{"compound": "BiSbAs", "space_group": "Cm", "method": "r2SCAN+rVV10", "average Bader volume of Bi [Å3]": 29.2, "average Bader volume of Sb [Å3]": 29.7, "average Bader volume of As [Å3]": 28.2}
{"compound": "Mn2IrSi", "space_group": "F-43m", "method": "r2SCAN meta-GGA", "ΔHf [eV/atom]": -0.42}
{"compound": "Y4Cu3Bi8", "space_group": "P-4m2", "method": "r2SCAN+rVV10", "interband imaginary permittivity ε″ at 3 eV": 16, "interband imaginary permittivity ε″ at 5 eV": 7.1}
{"compound": "CuHgNiF6", "space_group": "P4_2nm", "method": "r2SCAN+U", "distance to the convex hull [meV/atom]": 53, "theoretical density [g/cm³]": 6.29, "formation energy with SOC [eV/atom]": -1.879}
{"compound": "Cs2TiGe3O9", "space_group": "P6_3/m", "method": "r2SCAN meta-GGA", "Eg (r2SCAN, no SOC) [eV]": 3.64}
{"compound": "AgCuI2", "space_group": "Pmn21", "method": "r2SCAN+rVV10", "principal component of the electric field gradient at the silver site [×10²¹ V/m²]": -1.37, "Ag-site field-gradient asymmetry parameter": 0.99, "principal component of the electric field gradient at the copper site [×10²¹ V/m²]": -0.179, "Cu-site field-gradient asymmetry parameter": 0.75, "unsigned quadrupole coupling constant (QCC) of Cu [MHz]": 0.951, "highest-frequency Cu NQR line [MHz]": 0.518}
{"compound": "Mg3Pt2AuGa3", "space_group": "P-62m", "method": "r2SCAN meta-GGA", "Ga 4p electron count per atom (filled states)": 2.6, "normalized first moment of the occupied Ga 4p projected density of states about EF [eV]": -3.60}
{"compound": "Ti2GeO6", "space_group": "Ibam", "method": "r2SCAN meta-GGA", "O 2p electron count per atom (filled states)": 4.9, "O 2p-band center vs. VBM (occupied states) [eV]": -1.72}
{"compound": "Y2AuGe2", "space_group": "P4/mbm", "method": "r2SCAN meta-GGA", "average Bader volume of Y [Å3]": 16.0, "average Bader volume of Au [Å3]": 28.3, "average Bader volume of Ge [Å3]": 23.2}
{"compound": "Cu4Zn3Ga2", "space_group": "R-3m", "method": "r2SCAN meta-GGA", "spectral position of the reflectivity minimum [nm]": 500, "R at the reflectance dip [%]": 55}
{"compound": "YZrNi2P2", "space_group": "P6_3/mmc", "method": "r2SCAN meta-GGA", "ΔHf [eV/atom]": -1.31}
{"compound": "Tl2Cd3F8", "space_group": "C2/m", "method": "r2SCAN meta-GGA", "m*_DOS (electrons) [m_e]": 0.61, "effective density of states at the conduction band edge at 300 K [per cm³]": 1.2e+19, "CB1–CB2 separation [eV]": 1.63, "hole eff. mass [m_e]": 3.7, "mh* (DOS) [m_e]": 6.6, "effective valence band density of states (300 K) [per cm³]": 4.3e+20}
{"compound": "Zr8Co2C", "space_group": "C2/m", "method": "r2SCAN meta-GGA", "Zr 4d contribution to N(EF) in states per eV per Zr atom": 0.93, "Co 3d contribution to N(EF) in states per eV per Co atom": 0.60, "C 2p contribution to N(EF) in states per eV per C atom": 0.11}
{"compound": "La3Mg2Ga9", "space_group": "Immm", "method": "r2SCAN meta-GGA", "spectral reflectance R(λ) at 450 nm [%]": 60, "spectral reflectance R(λ) at 550 nm [%]": 61, "spectral reflectance R(λ) at 633 nm [%]": 60, "spectral reflectance R(λ) at 650 nm [%]": 60}
{"compound": "BaCu2SnGe", "space_group": "P4/nmm", "method": "r2SCAN meta-GGA", "computed band-gap energy (incl. SOC) [eV]": 0.00}
{"compound": "Fe3Ir2", "space_group": "C2/m", "method": "r2SCAN meta-GGA", "elastic constant C11 [GPa]": 387, "elastic constant C12 [GPa]": 184, "elastic constant C13 [GPa]": 118, "elastic constant C22 [GPa]": 316, "elastic constant C23 [GPa]": 177, "elastic constant C33 [GPa]": 347}